At the r²SCAN+U level, F9 O3 V4 [P1] shows an average Bader volume of V of 7.1 Å³, an average Bader volume of O of 15.0 Å³ and an average Bader volume of F of 14.0 Å³.
At the r2SCAN level, Mg3 N4 U1 [I4/mmm] shows an average Bader volume of Mg of 4.9 Å³, an average Bader volume of U of 14.5 Å³ and an average Bader volume of N of 15.5 Å³.
According to r²SCAN+rVV10, In1 O1 Sr3 [C2/c] has an average Bader volume of Sr of 24.1 Å³, an average Bader volume of In of 69.1 Å³ and an average Bader volume of O of 17.8 Å³.
According to r2SCAN, Ga1 Pd3 Sn4 Sr2 [P-4m2] has an average Bader volume of Sr of 19.8 Å³, an average Bader volume of Pd of 24.6 Å³, an average Bader volume of Ga of 20.9 Å³ and an average Bader volume of Sn of 25.3 Å³.
According to r2SCAN, Cd6 O8 Pd1 [Fm-3m] has an average Bader volume of Cd of 14.5 Å³, an average Bader volume of Pd of 10.7 Å³ and an average Bader volume of O of 12.8 Å³.
At the r2SCAN level, Ti3AgZn4 [Pmmm] shows an average Bader volume of Ti of 12.2 Å³, an average Bader volume of Ag of 18.4 Å³ and an average Bader volume of Zn of 17.2 Å³.
At the r2SCAN level, Ag2 Al2 Mg1 Sr1 [P-3m1] shows an average Bader volume of Sr of 21.4 Å³, an average Bader volume of Mg of 6.3 Å³, an average Bader volume of Ag of 33.6 Å³ and an average Bader volume of Al of 19.9 Å³.
At the r2SCAN level, O4 Rb4 Sn1 [P-1] shows an average Bader volume of Rb of 26.8 Å³, an average Bader volume of Sn of 14.9 Å³ and an average Bader volume of O of 19.8 Å³.
According to r2SCAN, Ir2 Nb5 V1 [P-4m2] has an average Bader volume of Nb of 14.6 Å³, an average Bader volume of V of 11.5 Å³ and an average Bader volume of Ir of 23.7 Å³.
At the r2SCAN level, TlInCr2O8 [C2/m] shows an average Bader volume of Tl of 29.4 Å³, an average Bader volume of In of 11.4 Å³, an average Bader volume of Cr of 7.3 Å³ and an average Bader volume of O of 16.9 Å³.
At the r2SCAN level, Sc2Co2Ga3 [C2/m] shows an average Bader volume of Sc of 11.3 Å³, an average Bader volume of Co of 16.8 Å³ and an average Bader volume of Ga of 17.1 Å³.
At the r2SCAN level, Nb4CP2 [P-62m] shows an average Bader volume of Nb of 13.5 Å³, an average Bader volume of C of 11.5 Å³ and an average Bader volume of P of 18.2 Å³.